Calculated properties

At the PET-OMAD-S (machine-learned potential) level, Bi₄K₂S₇ [#15] shows a B_0 of 20 GPa.
According to PET-OMAD-S (machine-learned potential), SrCaF4 [R-3m] (+1.5% biaxial strain in the (0001) plane) (remark: without LO-TO splitting) has an ω_max(Γ) of 322 1/cm.
At the WC level, a sheet of RbF (rubidium fluoride) (constrained to the CsF lattice) shows a calculated lowest direct band-gap energy E_dir of 4.913 eV.
According to DFT (PBE), NbHfC₂ [#166] has a mean atomic volume of 11.9 Å³/atom.
At the DFT (PBE) level, MoZrK₂O₆ [#123] shows a calculated E_gap of 0.00 eV.
According to DFT (PBE), AlPdTiAs [#31] (under uniaxial strain of +1.6% in the [010] direction, other dimensions fixed) has a mean density of states in a window of roughly ±0.2 eV centred on E_F of 0.652 states/eV per atom, an elastic strain energy of 1.944 meV/atom and an axial stress under uniaxial loading (tensile positive) of 2.373 GPa.
According to MS2, Ga7Sb6As [R3m] (remark: doubtful: it includes the strain energy of another functional's geometry) has a ΔH_f of -0.13 eV/atom.
According to DFT (PBEsol), Pd8Pb3Si [P-6m2] (at 4 GPa) has a mean atomic volume of 16.3 Å³/atom.
According to DFT (PBE), Cd₂CaAs₂ [#164] ((0001) in-plane biaxial strain of +3%) has a lowest optical phonon frequency at Γ (imaginary shown as negative) of 57.95 1/cm.
According to LDA+SOC, MoReS₂Se₂ [#156] (remark: doubtful: it includes the strain energy of another functional's geometry) has a ΔH_f of -0.59 eV/atom.
According to DFT (r2SCAN), CuMg₃O₄ [#221] (under biaxial strain of +1% in the (001) plane, other dimensions fixed) has a mean density of states in a window of roughly ±0.2 eV centred on E_F of 0.173 states/eV per atom and a mean biaxial stress (tension positive) of 3.954 GPa.
According to AM05, PbSrPBr [#25] has a calculated lowest direct band-gap energy E_dir of 1.145 eV.
At the DFT (PBEsol) level, SnGaIr₂ [#187] shows an average Fermi velocity of 5.653 10⁵ m/s.
In experiments on Au (Fm-3m), the density is 19.3 g/cm³ (pure) and a = 4.078 Å (fcc, 298 K). According to DFT (PBE), Au [Fm-3m] has a density of 18.23 g/cm3, a mean nearest-neighbour distance of 2.938 angstrom, a lattice constant a of 4.156 angstrom and an average nearest-neighbor distance at the 12-coordinate Au site of 2.938 angstrom.
At the DFT (r2SCAN) level, cubic Rb3Bi [Fm-3m] (+1.5% uniaxial strain along [111]) shows an elastic strain energy of 0.789 meV/atom and an axial stress under uniaxial loading (tensile positive) of 0.362 GPa.
At the HSE03 level, TiSn₂S₆ [#12] shows a calculated lowest direct band-gap energy E_dir of 1.177 eV.
At the DFT (PBEsol) level, Al₂MnTe₄ [#42] shows a mean atomic volume of 30.1 Å³/atom.
At the PET-OMat-S (machine-learned potential) level, CuSbSe2 [P3m1] shows a mean atomic volume of 26.6 Å³/atom.
According to DFT (PBEsol), CdNaHBr₂ [#47] has a reciprocal of the direction-averaged inverse hole effective mass of 0.788 m0.
At the DFT (PBEsol) level, Y4AlN5 [I4/mmm] shows a density of 5.604 g/cm3, a mean nearest-neighbour distance of 2.236 angstrom, a lattice constant a of 3.387 angstrom, a unit cell dimension c of 23.39 angstrom and an average nearest-neighbor distance at the 6-coordinate Y site of 2.397 angstrom.
According to WC, NiPtCoFe [#47] (under biaxial strain of +1.5% in the (001) plane, other dimensions fixed) has a mean density of states in a window of roughly ±0.2 eV centred on E_F of 0.754 states/eV per atom, an average Fermi velocity of 3.324 10⁵ m/s, a spin polarization near E_F of -55.75 % and a maximum atom-resolved spin moment of 2.971 μB.
According to PET-MAD-S 1.6+D3(BJ) (machine-learned potential), SrTiO3 [R3m] has a lowest optical phonon frequency at Γ (imaginary shown as negative) of 58.02 1/cm.
At the DFT (PBE) level, Zn₃CTe [#156] (constrained to the Zn₃CSe lattice) shows a mean density of states in a window of roughly ±0.2 eV centred on E_F of 0.160 states/eV per atom.
At the DFT-LDA level, Au₂Sc [#139] (constrained to the ScCu₂ lattice) shows a mean density of states in a window of roughly ±0.2 eV centred on E_F of 0.271 states/eV per atom and an average Fermi velocity of 6.603 10⁵ m/s.